ThN2H2 (space group P21/m) by r2SCAN+rVV10, harmonic => min. optical phonon freq. at Γ (DFT-r2SCAN, neg. if imag.) 44 1/cm, r2SCAN frequency of the highest-lying Γ phonon before the LO-TO correction 3386 1/cm, r2SCAN minimum phonon frequency ω_min over cell-doubling modes (< 0 if imaginary) 41 1/cm, phonon ω_min (r2SCAN, negative if imaginary, else 0) 0 1/cm, maximum phonon frequency (r2SCAN) 3386 1/cm, mode-averaged phonon frequency ω_avg from the r2SCAN meta-GGA 789 1/cm